First-principles data

- Li3YPu2Te6 (space group C2/m): r2SCAN+rVV10 sizes of spin moments (with spin-orbit coupling, Pu) 4.78 μB
- Hf5Mn4Co (space group P4/mmm): r²SCAN sizes of spin moments (with spin-orbit coupling, Co) 1.16 μB, net spin moment (with spin-orbit coupling) 5.53 μB per formula unit
- Mn₂IrSi (space group No. 216): r²SCAN sizes of spin moments (with spin-orbit coupling, Mn) 3.46 μB, sizes of spin moments (with spin-orbit coupling, Ir) 0.18 μB
- TlRuH₂F₈ (space group No. 12): r2SCAN+rVV10 sizes of spin moments (with spin-orbit coupling, Ru) 1.60 μB
- Rb₃Np(PO₄)₂ (space group No. 12): r²SCAN sizes of spin moments (with spin-orbit coupling, Np) 3.33 μB, net spin moment (with spin-orbit coupling) 3.88 μB per formula unit
- YZrSn (space group P4/nmm): r²SCAN sizes of spin moments (with spin-orbit coupling, Zr) 0.19 μB, net spin moment (with spin-orbit coupling) 0.22 μB per formula unit
- MgV3I8 (space group C2/m): r2SCAN+U+rVV10 sizes of spin moments (with spin-orbit coupling, V) 2.70 μB
- Y₃RhIr₂ (space group No. 123): r²SCAN sizes of spin moments (with spin-orbit coupling, Ir) 0.27 μB, net spin moment (with spin-orbit coupling) 0.35 μB per formula unit